First-principles data

r²SCAN+SOC run on Zr2ZnAl (I4/mmm), (100) surface, d_slab = 8.6 Å finished: calculated band-gap energy = 0.00 eV
HSE06 run on ZnCu3Sn3SiP8 (C2) finished: calculated band-gap energy = 0.00 eV
r²SCAN run on CoNi3Al3 (Imm2), (010) surface, d_slab = 8.8 Å finished: calculated band-gap energy = 0.00 eV
HISS run on zinc blende beryllium sulphide finished: calculated band-gap energy = 4.58 eV [experimental value: band gap = 5.5 eV]
HSE06 run on Mn2FePtNi6Pd2 (P1) finished: calculated band-gap energy = 0.00 eV
HSE06 run on HfZrNb2N4 (P3m1), (11-20) surface, d_slab = 7.6 Å finished: calculated band-gap energy = 0.00 eV
HSE12s run on Pd2In (Pnma), (001) surface, d_slab = 8.2 Å finished: calculated band-gap energy = 0.00 eV
r²SCAN+rVV10 run on NiNbP2 (P63/mmc), (11-20) surface, d_slab = 8.4 Å finished: calculated band-gap energy = 0.00 eV
optB88-vdW run on MoPd3Rh5 (Imm2) finished: calculated band-gap energy = 0.00 eV
r²SCAN run on Fe5PtPdNi3 (Amm2), (010) surface, d_slab = 5.4 Å finished: calculated band-gap energy = 0.00 eV
r²SCAN run on potassium uranate (I4/mmm), (001) surface, d_slab = 19.8 Å finished: calculated band-gap energy = 2.18 eV
r²SCAN+SOC run on Ti2V3Cu (R-3m) finished: calculated band-gap energy = 0.00 eV
GGA-PBEsol run on PtAg3 (I4/mmm), (100) surface, d_slab = 4.0 Å finished: calculated band-gap energy = 0.00 eV
HSE06 run on NaLiCaMgBr6 (R3) finished: calculated band-gap energy = 5.48 eV
HSEsol run on SrMgAl4 (P6/mmm), (10-10) surface, d_slab = 12.0 Å finished: calculated band-gap energy = 0.00 eV
HSE06 run on Pd3AuSn (C2/c), (001) surface, d_slab = 6.9 Å finished: calculated band-gap energy = 0.00 eV
HISS+SOC run on Ir2ZnAl (Fm-3m), (110) surface, d_slab = 6.3 Å finished: calculated band-gap energy = 0.00 eV
HSE06 run on Sc2Ti2Sn2N (I4/mmm), (001) surface, d_slab = 14.7 Å finished: calculated band-gap energy = 0.00 eV
r²SCAN+SOC run on Sc3In2Se6 (C2/m), (010) surface, d_slab = 5.8 Å finished: calculated band-gap energy = 0.00 eV
HSE06 run on Hg3CdSe2Te2 (Cm) finished: calculated band-gap energy = 0.00 eV
HSE06 run on Cs2Na3Br5 (C2/m) finished: calculated band-gap energy = 5.13 eV
GGA-PBEsol run on Ti2Mo5 (R-3m), (0001) surface, d_slab = 6.4 Å finished: calculated band-gap energy = 0.00 eV
vdW-DF2 run on ScZrIn (P63/mmc), (10-10) surface, d_slab = 4.3 Å finished: calculated band-gap energy = 0.00 eV
PBEsol+D3(BJ) run on In2Sb4Se4Te5 (Cm), 2D sheet, 1 monolayer finished: calculated band-gap energy = 0.41 eV